RbLiIrF₆ (#149) / TASK / highest spin moment of any atom: 0.751 μ_B
C₁₀H₁₄FeN₄O₁₂ (#2), at p = 2 GPa / PBEsol+SOC / highest spin moment of any atom: 3.665 μ_B / maximum absolute m_orb over all atomic sites: 0.095 μ_B